{"compound": "GeSiS3", "space_group": "P21/c", "system": "Ga_Ge, in the growth that favours it most", "method": "r2SCAN+rVV10 with HSE06 band edges", "ΔE_f(q = +1) with the Fermi energy at the VBM [eV]": 0.17, "ΔE_f(q = 0) with the Fermi energy at the VBM [eV]": 1.28, "ΔE_f(q = -1) with the Fermi energy at the VBM [eV]": 2.67}
{"compound": "quartz-type GeO2", "system": "Li_i, in the growth that favours it most", "method": "r2SCAN with HSE06 band edges", "remark": "further charges may be stable", "ΔE_f(q = +1) with the Fermi energy at the VBM [eV]": -3.43}
{"compound": "rhombohedral YOF", "space_group": "R-3m", "system": "interstitial Y, in the growth that favours it most", "method": "r2SCAN with HSE06 band edges", "remark": "further charges may be stable", "ΔE_f(q = +3) with the Fermi energy at the VBM [eV]": -8.95, "ΔE_f(q = +2) with the Fermi energy at the VBM [eV]": -4.75, "ΔE_f(q = +1) with the Fermi energy at the VBM [eV]": 0.46, "ΔE_f(q = 0) with the Fermi energy at the VBM [eV]": 5.54, "ΔE_f(q = -1) with the Fermi energy at the VBM [eV]": 11.50}
{"compound": "CuAu-I Ga0.5Al0.5As", "system": "V_Al, in the growth that favours it most", "method": "r2SCAN with HSE06 band edges", "remark": "further charges may be stable", "ΔE_f(q = +1) with the Fermi energy at the VBM [eV]": 2.65, "ΔE_f(q = -1) with the Fermi energy at the VBM [eV]": 3.79, "ΔE_f(q = -2) with the Fermi energy at the VBM [eV]": 4.43, "ΔE_f(q = -3) with the Fermi energy at the VBM [eV]": 5.58}
{"compound": "Ca5Ga6O14", "space_group": "Cmc21", "system": "interstitial Ga, in the growth that favours it most", "method": "r2SCAN with HSE06 band edges", "remark": "further charges may be stable", "ΔE_f(q = +3) with the Fermi energy at the VBM [eV]": -6.53, "ΔE_f(q = +2) with the Fermi energy at the VBM [eV]": -3.24, "ΔE_f(q = +1) with the Fermi energy at the VBM [eV]": -0.77}
{"compound": "delafossite AgScO2", "system": "Zr_Sc, in equilibrium with the phases into which the crystal would decompose", "method": "r2SCAN with HSE06 band edges", "remark": "further charges may be stable", "ΔE_f(q = +1) with the Fermi energy at the VBM [eV]": -0.74, "ΔE_f(q = -1) with the Fermi energy at the VBM [eV]": 5.63}
{"compound": "SrMgF4", "space_group": "Cmc21", "system": "interstitial F, in the growth that favours it most", "method": "r2SCAN with HSE06 band edges", "ΔE_f(q = +1) with the Fermi energy at the VBM [eV]": 0.58, "ΔE_f(q = 0) with the Fermi energy at the VBM [eV]": 1.77, "ΔE_f(q = -1) with the Fermi energy at the VBM [eV]": 4.23}
{"compound": "Ca4(CN2)N2", "space_group": "Pnma", "system": "Er_Ca, site 4c at 0.14 0.25 0.76, in the growth that favours it most", "method": "r2SCAN with HSE06 band edges", "ΔE_f(q = +1) with the Fermi energy at the VBM [eV]": -1.10}
{"compound": "scheelite-type YVO4", "space_group": "I41/a", "system": "H_i, in the growth that favours it most", "method": "r2SCAN with HSE06 band edges", "ΔE_f(q = +1) with the Fermi energy at the VBM [eV]": -1.76, "ΔE_f(q = 0) with the Fermi energy at the VBM [eV]": 1.35, "ΔE_f(q = -1) with the Fermi energy at the VBM [eV]": 6.26}
{"compound": "rutile SnO2", "space_group": "P42/mnm", "system": "H_i, in the growth that favours it most", "method": "r2SCAN with HSE06 band edges", "ΔE_f(q = +1) with the Fermi energy at the VBM [eV]": -1.88, "ΔE_f(q = 0) with the Fermi energy at the VBM [eV]": 0.94}
{"compound": "Hf2RhIrAs2", "space_group": "Pm", "system": "Ge_As, site 1b at 0.62 0.5 0.38, in the growth that favours it most", "method": "r2SCAN with HSE06 band edges", "ΔE_f(q = 0) with the Fermi energy at the VBM [eV]": 0.30, "ΔE_f(q = -1) with the Fermi energy at the VBM [eV]": 0.32}
{"compound": "Li3HoSb2", "space_group": "P-3m1", "system": "Li_i, in the growth that favours it most", "method": "r2SCAN with HSE06 band edges", "ΔE_f(q = +1) with the Fermi energy at the VBM [eV]": 0.66, "ΔE_f(q = 0) with the Fermi energy at the VBM [eV]": 0.79}